Simulation summary

As1 In6 P4 Sb1 (C2), neutral In self-interstitial (In_i), supercell size: 36 atoms by r2SCAN → largest shift of a host atom 0.308 Å
Ge3 Si1 Sn3 (Cm), neutral Si vacancy (VSi) (next to 1 Ge, 1 Si and 2 Sn), supercell size: 42 atoms by r2SCAN → largest shift of a host atom 2.020 Å
In1 S6 Ti3 (R-3), neutral Ti self-interstitial (Ti_i), supercell size: 40 atoms by r2SCAN → largest shift of a host atom 0.563 Å
Ga4 Pt3 Ru1 Y2 (P-4m2), neutral Y self-interstitial (Y_i), supercell size: 30 atoms by PBEsol → largest shift of a host atom 1.595 Å
Al1 Ti2 (I4/mmm), neutral interstitial H (H_i), supercell size: 27 atoms by r2SCAN → largest shift of a host atom 0.237 Å
Mg1 S2 Sc1 (R-3m), neutral S self-interstitial (S_i), supercell size: 28 atoms by r2SCAN → largest shift of a host atom 0.627 Å
In2 P1 Sr8 (P-1), neutral Sr vacancy (VSr) (7-fold site), supercell size: 33 atoms by r2SCAN → largest shift of a host atom 0.279 Å
Ac1 O1 P1 Zn1 (R-3m), neutral interstitial H (H_i), supercell size: 32 atoms by PBEsol → largest shift of a host atom 0.564 Å